Si(111), with one H on each top Si atom, then modified (added HF: 1.7 per nm²), recoil ejection of Si(SiH)F2 from the surface, kick along the outward normal to the group Si(SiH)F2 as a whole, which has 3 Si-Si bonds to the surface and whose Si lies 2.98 Å below the highest atom, 1.15 nm² cell at 0 K, one trajectory after a recoil of 24.88 eV
functional: r²SCAN molecular dynamics
backward pull on the Si(SiH)F2 unit 7.59 fs into the trajectory: 3.20 eV/Å
backward pull on the Si(SiH)F2 unit 15.17 fs into the trajectory: 4.82 eV/Å
backward pull on the Si(SiH)F2 unit 22.83 fs into the trajectory: 4.90 eV/Å
backward pull on the Si(SiH)F2 unit 30.54 fs into the trajectory: 3.85 eV/Å
backward pull on the Si(SiH)F2 unit 39.55 fs into the trajectory: 2.11 eV/Å
backward pull on the Si(SiH)F2 unit 48.66 fs into the trajectory: 1.52 eV/Å

H2O2* + O* → OOH* + OH* on Mo(110) predosed to 10.7 O per nm², surface cell area 1.12 nm²
functional: harmonic transition-state theory on rev-vdW-DF2
remark: this method missed its lab check on clean surfaces' barriers; a bond is so stretched that an adsorbate may be little more than its pieces; a pose with a barely broken bond is lower; includes a transfer of charge that depends on the cell, and is probably overstated; an adsorbed state may be short-lived; the layer has a lower arrangement that the search missed; the layer rearranges into a higher form than its reference, and a lower one may exist; only an estimate, as no saddle converged
log10 of the reverse rate coefficient in s⁻¹ per surface site at 300 °C, for unit coverages of the reacting species: 2.9

SiHF2-SiH3 cluster (model of silicon) at the intermediate of aqueous oxidation of its Si-Si bond by H2SO5, 3 further explicit waters, etchant at 1 mol/L, its parts already together, multistep oxidation; at this point: adduct
functional: ωB97M-V/SMD//B3LYP-D4
Wiberg bond index of the Si–Si bond to the leaving group: 0.90
partial charge on the central Si from IAO population analysis: 1.32 e
q_IAO(leaving Si): 0.30 e
Si-O Wiberg bond order (new bond): 0.39

w-aluminum nitride, S–Ge complex (S_N–Ge_Al), charge -1, spin 1/2, about Cs symmetry, nucleus: N with 4 Al at 1.81 to 2.03 Å, 2.57 Å from the atom with the most spin
functional: r²SCAN on HSE06 geometries
remark: in a test radical the isotropic part was over 25% off the all-electron value
isotropic hyperfine parameter A_iso of ¹⁴N: 5.80 MHz
axial part b of the ¹⁴N hyperfine interaction (A∥ = a_iso + 2b): 1.55 MHz